First-principles data

formula, symmetry, case, functional, result
Hf2AuGa2, P4/mbm, 197Au Mössbauer spectrum, r2SCAN, ΔE_Q(Au) -0.68 mm/s; electric field gradient V_zz at Au -6.42 ×10²¹ V/m²; asymmetry parameter of the electric field gradient at Au 0.00
CaTiIr2Ga, I-4m2, 193Ir Mössbauer spectrum, r2SCAN, ΔE_Q(Ir) -3.28 mm/s; electric field gradient V_zz at Ir -19.7 ×10²¹ V/m²; asymmetry parameter of the electric field gradient at Ir 0.70
AuVSe2, P63/mmc, 197Au Mössbauer spectrum, r2SCAN, ΔE_Q(Au) -3.96 mm/s; electric field gradient V_zz at Au -37.3 ×10²¹ V/m²; asymmetry parameter of the electric field gradient at Au 0.03
NiIrSe4, C2/m, 193Ir Mössbauer spectrum, r2SCAN+rVV10, ΔE_Q(Ir) 1.51 mm/s; electric field gradient V_zz at Ir 9.59 ×10²¹ V/m²; asymmetry parameter of the electric field gradient at Ir 0.37
Ba2IrCuN, P4/mmm, 193Ir Mössbauer spectrum, r2SCAN+rVV10, ΔE_Q(Ir) -9.26 mm/s; electric field gradient V_zz at Ir -60.0 ×10²¹ V/m²; asymmetry parameter of the electric field gradient at Ir 0.00
Ni2Pt6Au, C2/m, 197Au Mössbauer spectrum, r2SCAN, ΔE_Q(Au) -1.28 mm/s; electric field gradient V_zz at Au -10.9 ×10²¹ V/m²; asymmetry parameter of the electric field gradient at Au 0.82
Ni2AuGa2, P4/mbm, 197Au Mössbauer spectrum, r2SCAN, ΔE_Q(Au) -0.36 mm/s; electric field gradient V_zz at Au -3.43 ×10²¹ V/m²; asymmetry parameter of the electric field gradient at Au 0.00
Ca2Ni3IrP4, P-4m2, 193Ir Mössbauer spectrum, r2SCAN, ΔE_Q(Ir) -2.02 mm/s; electric field gradient V_zz at Ir -13.1 ×10²¹ V/m²; asymmetry parameter of the electric field gradient at Ir 0.00
La4RuIr, Cmmm, 193Ir Mössbauer spectrum, r2SCAN, ΔE_Q(Ir) 1.33 mm/s; electric field gradient V_zz at Ir 8.65 ×10²¹ V/m²; asymmetry parameter of the electric field gradient at Ir 0.04
SrAuAs2, Cmcm, 197Au Mössbauer spectrum, r2SCAN, ΔE_Q(Au) -1.42 mm/s; electric field gradient V_zz at Au -11.7 ×10²¹ V/m²; asymmetry parameter of the electric field gradient at Au 0.95
Y3Au2Ga, P4/mmm, 197Au Mössbauer spectrum, r2SCAN, ΔE_Q(Au) 0.18 mm/s; electric field gradient V_zz at Au 1.71 ×10²¹ V/m²; asymmetry parameter of the electric field gradient at Au 0.00
AuIrS2, P2/c, 197Au Mössbauer spectrum, r2SCAN, ΔE_Q(Au) -4.16 mm/s; electric field gradient V_zz at Au -39.0 ×10²¹ V/m²; asymmetry parameter of the electric field gradient at Au 0.20